DFT-r2SCAN gives Fe6TeO12 (space group R-3) a largest atomic moment of 3.64 μB, a magnetisation of 0.00 T and a lead of parallel spins over the best other order of -274 meV per magnetic atom.
r2SCAN+U predicts that Al2Be2Li2MnO7 (space group P3m1) has a bulk modulus of 159 GPa.
DFT-r2SCAN gives La3MoO6 (space group R-3) a density of 6.21 g/cm³, an energy above competing phases of 107 meV/atom and a cohesive energy of 6.63 eV/atom.
DFT-r2SCAN predicts that La3N8Ti4 (space group I4/mmm) has a shear modulus of 75 GPa and a Young's modulus of 197 GPa.
DFT-PBEsol gives CaCu4LaNi6 (space group P6/mmm) a bulk modulus of 137 GPa.
DFT-r2SCAN predicts that Rb2RuO4 (space group P21/c) has an energy of formation of -1.48 eV per atom.
r2SCAN+rVV10 predicts that S5TaY2 (space group P21/m) has a density of 5.26 g/cm³, an energy above competing phases of 79 meV/atom, a cohesive energy of 5.94 eV/atom and a states at Fermi level of 0.09 per eV per atom.
r2SCAN+U gives CuMoO6Ti2 (space group P-1) a largest atomic moment of 1.67 μB and a magnetisation of 0.00 T.
DFT-r2SCAN predicts that V3W5Cu2 (space group P4/nmm) has a theoretical band gap of 0.00 eV.
r2SCAN+U gives manganese monoxide (space group P63/m) a shear modulus of 14 GPa and a Young's modulus of 41 GPa. Experimentally, MnO (cubic, Fm-3m) has a Young's modulus of 173 GPa (293 K, polycrystal average from single-crystal data). Experimentally, MnO (rock salt, Fm-3m) has a shear modulus of 69 GPa (single crystal, 280 K, Hill average from single-crystal constants, ultrasonic pulse).
r2SCAN+rVV10 gives orthorhombic tellurium hexafluoride a density of 4.17 g/cm³, an energy above competing phases of -575 meV/atom and a cohesive energy of 3.34 eV/atom. As measured, TeF6 (phase not stated) has a density of 4.006 g/cm³ (82 K, solidified gas).
DFT-r2SCAN gives NbO4Si (space group P1) a density of 3.73 g/cm³, an energy above competing phases of 61 meV/atom and a cohesive energy of 6.59 eV/atom.
r2SCAN+rVV10 gives FeInIrS5 (space group C2/m) (remark: the magnetic order is undecided) a largest atomic moment of 3.41 μB, a magnetisation of 0.02 T, a size of the spin polarisation at Fermi level of 59 % and a lead of parallel spins over the best other order of -281 meV per magnetic atom.
r2SCAN+rVV10 predicts that Co3MnSe4 (space group Pmn21) has a largest atomic moment of 4.17 μB, a magnetisation of 0.13 T and a lead of parallel spins over the best other order of -187 meV per magnetic atom.
r2SCAN+rVV10 predicts that Er6CoBr10 (space group P-1) has an energy of formation of -1.75 eV per atom.
r2SCAN+rVV10 predicts that NbO3Sn (space group Fd-3m) has a volume of 14.5 Å³ per atom.
DFT-r2SCAN gives NiGa3O3 (space group P321) (remark: the magnetic order is undecided) a largest atomic moment of 0.08 μB, a magnetisation of 0.01 T, a size of the spin polarisation at Fermi level of 8 % and a lead of parallel spins over the best other order of 1 meV per magnetic atom.
DFT-r2SCAN gives LaMg3N3 (space group I4132) an energy of formation of -0.84 eV per atom.
PBEsol+DMFT at 600 K with a fixed double counting gives Zr4CoPd4Sn4 (space group P-43m) (double counting: fixed, bands: pbesol, kelvin: 600) a magnetic ions' share of the states at the poorer edge of the gap by DMFT, taken as 0 if there is no gap or a wide band sets it of 0.00 %.
DFT-r2SCAN predicts that Mn3Au (space group P4/mmm) has a volume of 15.5 Å³ per atom.
DFT-r2SCAN predicts that β-beryllia has a density of 2.92 g/cm³, an energy above competing phases of 15 meV/atom and a cohesive energy of 6.28 eV/atom. In the lab, it shows a density of 2.69 g/cm³ (rutile, high-temperature form, above about 2050 C). In the lab, BeO (P63mc) shows a cohesive energy of 269 kcal/mol (298 K).
DFT-r2SCAN predicts that CNbV2 (space group Cmcm) has a net moment of 0.00 μB per atom.
PBEsol+DMFT at 600 K with a fixed double counting, paramagnetic predicts that GaMn2Ti (space group Fm-3m) (double counting: fixed, bands: pbesol, kelvin: 600) has a paramagnet's gap by DMFT of 0.0 eV, a mass enhancement by DMFT of 3.90, an electronic heat capacity coefficient γ by DMFT, per formula unit of 63.1 mJ/(mol K²), a lasting local moment by DMFT of 1.99 μB and an instantaneous local moment by DMFT of 2.72 μB.
DFT-r2SCAN gives CeHgO3Rb (space group P-1) a net moment of 0.00 μB per atom.
HSE06+D3 predicts that Sn2MoO4 (space group P21/c) has an energy of formation of -1.52 eV per atom.
DFT-r2SCAN gives BiCr2O5 (space group P212121) a bulk modulus of 96 GPa.
DFT-r2SCAN gives Hf3N5Sc (space group P21/m) a net moment of 0.00 μB per atom.
r2SCAN+DMFT at 600 K with J = 0.2 eV and a fixed double counting, paramagnetic gives Al2Cr4Mn (space group I4/mmm) (j: 0.2, double counting: fixed, bands: r2scan, kelvin: 600) a paramagnet's gap by DMFT of 0.0 eV, a mass enhancement by DMFT of 1.29, an electronic heat capacity coefficient γ by DMFT, per formula unit of 31.9 mJ/(mol K²), a paramagnet's largest lasting local moment along one axis by DMFT of 0.30 μB and a largest instantaneous local moment along one axis by DMFT of 1.74 μB.
DFT-r2SCAN predicts that the (100) face of As3La4 (space group I-43d) has a surface energy of 0.94 J/m².
r2SCAN+rVV10 gives BP5Si3 (space group P63/mmc) a volume of 16.9 Å³ per atom.
DFT-r2SCAN gives FePtSc2 (space group Fm-3m) a volume of 16.8 Å³ per atom.
DFT-r2SCAN gives Nb13O44Ru4 (space group I-4) a density of 4.68 g/cm³, an energy above competing phases of 56 meV/atom, a cohesive energy of 6.17 eV/atom and a states at Fermi level of 0.20 per eV per atom.